First-principles data

| compound | symmetry | functional | heat of formation [eV atom⁻¹] | lab value |
|---|---|---|---|---|
| TlF | Pbcm | vdW-DF-cx | -1.71 | formation enthalpy -324.7 kJ/mol, or -1.683 eV/atom (298 K) |